{"formula": "C14H9BrN4O", "sg": "C2/m, #12", "xc": "r2SCAN+rVV10", "distance to the next valence band [eV]": 0.00}
{"formula": "CePd5Al2", "sg": "I4/mmm, #139", "xc": "r2SCAN", "states at the Fermi level per eV per atom of its element (Ce 5d)": 0.26, "states at the Fermi level per eV per atom of its element (Ce 4f)": 2.37, "states at the Fermi level per eV per atom of its element (Pd 4d)": 0.14, "states at the Fermi level per eV per atom of its element (Al 3p)": 0.25}
{"formula": "CsAgZnS2", "sg": "Cmme, #67", "xc": "r2SCAN+rVV10 shifted to the HSE06 gap", "refractive index at 589 nm (along a)": 2.37, "refractive index at 589 nm (along b)": 2.21, "refractive index at 589 nm (along c)": 2.34}
{"formula": "Ni3Ir3Ga2", "sg": "Pmmm, #47", "xc": "r2SCAN", "electrons per atom (filled shells, Ga 4p)": 2.4, "band centre from the Fermi level (filled shells, Ga 4p) [eV]": -4.87}